| crystal | space group | theory | result |
|---|---|---|---|
| hexagonal Mg2Sc | P6/mmm | r2SCAN meta-GGA | unscreened Drude ħω_p 4.54 eV; smallest eigenvalue of the unscreened plasma frequency tensor 4.21 eV; lowest plasmon excitation energy 3.03 eV; extent of the optically clear region above the plasmon energy 0.00 eV; plasmonic quality factor −ε1/ε2 at 633 nm 0.78; total solar absorptance of an opaque surface 35 % |
| tetragonal Pt4Rh3Ni | I4/mmm | r2SCAN meta-GGA | unscreened Drude ħω_p 6.27 eV; smallest eigenvalue of the unscreened plasma frequency tensor 5.81 eV; plasmonic quality factor −ε1/ε2 at 633 nm 0.86; total solar absorptance of an opaque surface 21 %; luminous transmittance T_lum for a 10 nm thin film 14 %; spectral width of the hyperbolic regime 0.00 eV |
| monoclinic BiGaPd6Ba2 | C2/m | r2SCAN meta-GGA | unscreened Drude ħω_p 2.61 eV; smallest eigenvalue of the unscreened plasma frequency tensor 1.91 eV; lowest plasmon excitation energy 21.09 eV; total solar absorptance of an opaque surface 47 %; luminous transmittance T_lum for a 10 nm thin film 25 %; spectral width of the hyperbolic regime 0.00 eV |
| tetragonal Ir4CaSi3 | P4/mmm | r2SCAN meta-GGA | unscreened Drude ħω_p 5.15 eV; smallest eigenvalue of the unscreened plasma frequency tensor 4.70 eV; lowest plasmon excitation energy 21.16 eV; total solar absorptance of an opaque surface 42 %; luminous transmittance T_lum for a 10 nm thin film 31 %; spectral width of the hyperbolic regime 0.00 eV |
| hexagonal Sn3PdSr3Ge2 | P-62m | r2SCAN meta-GGA | unscreened Drude ħω_p 3.84 eV; smallest eigenvalue of the unscreened plasma frequency tensor 3.38 eV; lowest plasmon excitation energy 12.35 eV; plasmonic quality factor −ε1/ε2 at 633 nm 0.23; total solar absorptance of an opaque surface 44 %; luminous transmittance T_lum for a 10 nm thin film 27 % |
| orthorhombic Pd2Rh2La3Ge4 | Immm | r2SCAN meta-GGA | unscreened Drude ħω_p 3.52 eV; smallest eigenvalue of the unscreened plasma frequency tensor 2.77 eV; lowest plasmon excitation energy 13.10 eV; plasmonic quality factor −ε1/ε2 at 633 nm 0.15; total solar absorptance of an opaque surface 44 %; luminous transmittance T_lum for a 10 nm thin film 39 % |
| Mn2Pd6B | Fm-3m | r2SCAN meta-GGA | unscreened Drude ħω_p 4.65 eV; lowest plasmon excitation energy 22.69 eV; plasmonic quality factor −ε1/ε2 at 633 nm 0.23; total solar absorptance of an opaque surface 40 %; luminous transmittance T_lum for a 10 nm thin film 18 %; mean imaginary part of the interband dielectric function from 800 to 2500 nm 24 |
| tetragonal Fe3Ge | I4/mmm | r2SCAN meta-GGA | unscreened Drude ħω_p 6.23 eV; lowest plasmon excitation energy 18.89 eV; plasmonic quality factor −ε1/ε2 at 633 nm 0.24; total solar absorptance of an opaque surface 38 %; luminous transmittance T_lum for a 10 nm thin film 30 %; spectral width of the hyperbolic regime 0.00 eV |
| orthorhombic Cu3ScSi2 | Immm | r2SCAN meta-GGA | unscreened Drude ħω_p 3.58 eV; smallest eigenvalue of the unscreened plasma frequency tensor 2.73 eV; lowest plasmon excitation energy 16.25 eV; total solar absorptance of an opaque surface 46 %; luminous transmittance T_lum for a 10 nm thin film 21 %; spectral width of the hyperbolic regime 0.00 eV |
| Ti3IrN | Pm-3m | r2SCAN meta-GGA | unscreened Drude ħω_p 4.38 eV; lowest plasmon excitation energy 12.42 eV; total solar absorptance of an opaque surface 45 %; luminous transmittance T_lum for a 10 nm thin film 24 %; mean imaginary part of the interband dielectric function from 800 to 2500 nm 28 |
| rhombohedral Zn2LaCa2Ge2 | R-3m | r²SCAN+rVV10 | unscreened Drude ħω_p 2.40 eV; smallest eigenvalue of the unscreened plasma frequency tensor 1.86 eV; lowest plasmon excitation energy 12.44 eV; total solar absorptance of an opaque surface 53 %; luminous transmittance T_lum for a 10 nm thin film 31 %; spectral width of the hyperbolic regime 0.00 eV |
| tetragonal HgPd6Ti | P4/mmm | r2SCAN meta-GGA | unscreened Drude ħω_p 4.28 eV; smallest eigenvalue of the unscreened plasma frequency tensor 3.14 eV; total solar absorptance of an opaque surface 37 %; luminous transmittance T_lum for a 10 nm thin film 11 %; spectral width of the hyperbolic regime 0.00 eV; mean imaginary part of the interband dielectric function from 800 to 2500 nm 31 |
| monoclinic GaAgMg3 | C2/m | r2SCAN meta-GGA | unscreened Drude ħω_p 6.02 eV; smallest eigenvalue of the unscreened plasma frequency tensor 5.50 eV; lowest plasmon excitation energy 11.39 eV; plasmonic quality factor −ε1/ε2 at 633 nm 1.1; total solar absorptance of an opaque surface 19 %; luminous transmittance T_lum for a 10 nm thin film 15 % |
| monoclinic TiHfN | C2/m | r2SCAN meta-GGA | unscreened Drude ħω_p 3.31 eV; smallest eigenvalue of the unscreened plasma frequency tensor 2.56 eV; lowest plasmon excitation energy 15.61 eV; total solar absorptance of an opaque surface 50 %; luminous transmittance T_lum for a 10 nm thin film 31 %; spectral width of the hyperbolic regime 0.00 eV |
| tetragonal SnZr4Ge | P4/mcc | r2SCAN meta-GGA | unscreened Drude ħω_p 3.19 eV; smallest eigenvalue of the unscreened plasma frequency tensor 2.51 eV; lowest plasmon excitation energy 16.52 eV; total solar absorptance of an opaque surface 46 %; luminous transmittance T_lum for a 10 nm thin film 26 %; spectral width of the hyperbolic regime 0.00 eV |
| tetragonal Pd2Ni | I4/mmm | r2SCAN meta-GGA | unscreened Drude ħω_p 6.73 eV; smallest eigenvalue of the unscreened plasma frequency tensor 6.18 eV; lowest plasmon excitation energy 7.89 eV; plasmonic quality factor −ε1/ε2 at 633 nm 0.81; total solar absorptance of an opaque surface 27 %; luminous transmittance T_lum for a 10 nm thin film 23 % |
| ScTaNi4Al2 | P4/mmm | r2SCAN meta-GGA | unscreened Drude ħω_p 4.17 eV; lowest plasmon excitation energy 16.05 eV; total solar absorptance of an opaque surface 48 %; luminous transmittance T_lum for a 10 nm thin film 29 %; spectral width of the hyperbolic regime 0.00 eV; mean imaginary part of the interband dielectric function from 800 to 2500 nm 28 |
| triclinic C24H12Cl4N4O2S8 | P-1 | r²SCAN+rVV10 | unscreened Drude ħω_p 1.02 eV; smallest eigenvalue of the unscreened plasma frequency tensor 0.05 eV; lowest plasmon excitation energy 0.91 eV; interband absorption onset energy 1.27 eV; extent of the optically clear region above the plasmon energy 0.36 eV; total solar absorptance of an opaque surface 82 % |
| tetragonal In3Te | I4/mmm | r²SCAN+rVV10 | unscreened Drude ħω_p 4.32 eV; smallest eigenvalue of the unscreened plasma frequency tensor 3.57 eV; lowest plasmon excitation energy 11.93 eV; plasmonic quality factor −ε1/ε2 at 633 nm 0.38; total solar absorptance of an opaque surface 30 %; luminous transmittance T_lum for a 10 nm thin film 13 % |
| tetragonal Au5CuSi | P4/mmm | r2SCAN meta-GGA | unscreened Drude ħω_p 7.29 eV; plasmonic quality factor −ε1/ε2 at 633 nm 1.6; total solar absorptance of an opaque surface 23 %; luminous transmittance T_lum for a 10 nm thin film 37 %; spectral width of the hyperbolic regime 0.00 eV; mean imaginary part of the interband dielectric function from 800 to 2500 nm 35 |
| tetragonal In2Zr | I41/amd | r2SCAN meta-GGA | unscreened Drude ħω_p 3.53 eV; smallest eigenvalue of the unscreened plasma frequency tensor 3.22 eV; lowest plasmon excitation energy 13.45 eV; total solar absorptance of an opaque surface 44 %; luminous transmittance T_lum for a 10 nm thin film 18 %; spectral width of the hyperbolic regime 0.00 eV |
| hexagonal Mo3Sr2As3 | P-6m2 | r2SCAN meta-GGA | unscreened Drude ħω_p 1.78 eV; smallest eigenvalue of the unscreened plasma frequency tensor 0.91 eV; lowest plasmon excitation energy 13.84 eV; interband absorption onset energy 0.59 eV; total solar absorptance of an opaque surface 58 %; luminous transmittance T_lum for a 10 nm thin film 27 % |
| orthorhombic AlGa3IrSr | Pmma | r2SCAN meta-GGA | unscreened Drude ħω_p 3.88 eV; smallest eigenvalue of the unscreened plasma frequency tensor 3.20 eV; lowest plasmon excitation energy 14.22 eV; total solar absorptance of an opaque surface 47 %; luminous transmittance T_lum for a 10 nm thin film 19 %; spectral width of the hyperbolic regime 0.00 eV |
| orthorhombic GaCu3Ca4 | Pmm2 | r2SCAN meta-GGA | unscreened Drude ħω_p 3.86 eV; smallest eigenvalue of the unscreened plasma frequency tensor 2.87 eV; lowest plasmon excitation energy 10.59 eV; plasmonic quality factor −ε1/ε2 at 633 nm 1.0; total solar absorptance of an opaque surface 31 %; luminous transmittance T_lum for a 10 nm thin film 44 % |